Calculated properties

Mg2Hg2ZnS5 (Cm) by HSE06 hybrid DFT => calculated electronic band gap 2.12 eV